orthorhombic Li2CoS2 (space group I2_12_12_1); r2SCAN meta-GGA; crystal density: 2.68 g cm⁻³; atomization energy per atom: 3.80 eV/atom